[DFT-PBEsol] LuWO4 (space group P2/c, #13), +0.8% biaxial strain parallel to (010) (remark: without LO-TO splitting): ω_max(Γ) = 815 1/cm
[DFT (LDA)] P2O2Se (space group I4/mmm, #139) (remark: without LO-TO splitting): ω_max(Γ) = 493 1/cm
[DFT-PBEsol] SrMoF6 (space group R-3, #148) (remark: without LO-TO splitting): ω_max(Γ) = 633 1/cm
[PET-OMAD-S (machine-learned potential)] GaAl3PSb3 (space group Pm, #6) (remark: without LO-TO splitting): ω_max(Γ) = 385 1/cm
[PET-MAD-S 1.6 (machine-learned potential)] TiTaWAl (space group Pmmm, #47) (remark: without LO-TO splitting): ω_max(Γ) = 355 1/cm
[DFT (LDA)] CsCN (space group Pmmn) (remark: without LO-TO splitting): ω_max(Γ) = 2117 1/cm
[PET-OMat-S (machine-learned potential)] Li6YLuAs4 (space group C2/m, #12), +3% biaxial strain parallel to (100) (remark: without LO-TO splitting): ω_max(Γ) = 417 1/cm
[rVV10] aluminum trichloride (space group R-3, #148) (remark: without LO-TO splitting): ω_max(Γ) = 422 1/cm